dried a-SiO2 slab with a free OH coverage of 1.4 nm⁻² and strained Si exposed at the surface, Mo atom (bonded to 12 C, and to Si of the surface) of intact adsorbed Mo(C6H6)2, adsorption density 0.69 nm⁻² by r2SCAN+rVV10 (remark: one small patch, and a learned potential made the glass; the surface is metastable, as it has a lower form) => minimum Mo–C bond length 2.26 Å, largest bond length d(Mo–C) 2.37 Å, Mo–Si bond length to the surface 2.96 Å, height relative to the topmost heavy atom of the surface before adsorption 1.3 Å